First-principles data

Formula; Symmetry; Theory; Computed band gap Eg [eV]
TiW; P2_1/m, no. 11; PBEsol; 0.0